Simulation summary

At the r2SCAN+rVV10 level, orthorhombic ZnCd$_{3}$Hg$_{2}$F$_{12}$ [Pmm2, No. 25] shows an E$_{f}$ of -2.2 eV/atom.

According to r²SCAN, orthorhombic ZrCo$_{2}$O$_{6}$ [Pbcn, No. 60] has an E$_{f}$ of -1.9 eV/atom.

According to r²SCAN, monoclinic RuHg$_{7}$Ag$_{14}$Si$_{6}$O$_{28}$ [C2, No. 5] has an E$_{f}$ of -1.1 eV/atom.

According to r2SCAN+rVV10, monoclinic Al$_{5}$Ag$_{3}$S$_{9}$ [Cc, No. 9] has an E$_{f}$ of -0.9 eV/atom.

At the r²SCAN level, tetragonal IrK$_{4}$O$_{5}$ [I4, No. 79] shows an E$_{f}$ of -1.3 eV/atom.

At the r2SCAN+rVV10 level, rhombohedral Ba$_{7}$S$_{3}$F$_{8}$ [R$\bar{3}$m, No. 166] shows an E$_{f}$ of -3.6 eV/atom.

At the r²SCAN level, hexagonal Tc$_{3}$Sc$_{2}$Si [P6$_{3}$/mmc, No. 194] shows an E$_{f}$ of -0.5 eV/atom.

At the r²SCAN level, rhombohedral AcSBr [R$\bar{3}$m, No. 166] shows an E$_{f}$ of -2.5 eV/atom.

According to r²SCAN, tetragonal In$_{2}$AgZrTh$_{4}$ [I4/mcm, No. 140] has an E$_{f}$ of -0.2 eV/atom.

According to r²SCAN, tetragonal ordered Co$_{3}$Ge$_{0.4}$Si$_{0.6}$ [I4/mmm, No. 139] has an E$_{f}$ of -0.2 eV/atom.

According to r2SCAN+rVV10, Ge3Mo2O12 [P2/m] has an E$_{f}$ of -1.9 eV/atom.

At the r²SCAN level, monoclinic Y$_{3}$Ba$_{4}$NaH$_{6}$O$_{6}$ [P2$_{1}$/c, No. 14] shows an E$_{f}$ of -2.1 eV/atom.

At the r2SCAN+rVV10 level, tetragonal ordered Cd$_{0.25}$Zn$_{0.75}$O [I$\bar{4}$2m, No. 121] shows an E$_{f}$ of -1.5 eV/atom.

According to r2SCAN+rVV10, trigonal NiCuTe$_{4}$ [P$\bar{3}$m1, No. 164] (spin polarisation off) has an E$_{f}$ of -0.1 eV/atom.

At the r²SCAN level, NiAu2Pb3Bi3 [P-62m] shows an E$_{f}$ of 0.0 eV/atom.

According to r²SCAN, TiO2 [C2/m] has an E$_{f}$ of -3.3 eV/atom. Experimentally, TiO2 (phase not stated) has a formation enthalpy of -944.7 kJ/mol, or -3.264 eV/atom (298 K).

According to r2SCAN+U, Ga2Mo3O12 [Ia-3d] has an E$_{f}$ of -1.9 eV/atom.

According to r²SCAN, tetragonal IrCoBaAs$_{2}$ [P4/nmm, No. 129] has an E$_{f}$ of -0.7 eV/atom.

At the HSE level, cubic Sc$_{3}$BiO$_{6}$ [Ia$\bar{3}$, No. 206] shows an E$_{f}$ of -3.0 eV/atom.

According to r²SCAN, ScWMo2 [Fm-3m] has an E$_{f}$ of 0.1 eV/atom.

According to r2SCAN+rVV10, tetragonal Ga$_{2}$Cu$_{9}$Pt$_{4}$Ir [P4/mmm, No. 123] has an E$_{f}$ of -0.2 eV/atom.

At the r²SCAN level, monoclinic TiTh$_{2}$O$_{6}$ [C2/c, No. 15] shows an E$_{f}$ of -3.8 eV/atom.

At the r2SCAN+U level, monoclinic V$_{2}$IrGaO$_{8}$ [Cm, No. 8] shows an E$_{f}$ of -1.9 eV/atom.

According to r²SCAN, cubic Pd$_{2}$CoMn [Fm$\bar{3}$m, No. 225] has an E$_{f}$ of -0.2 eV/atom.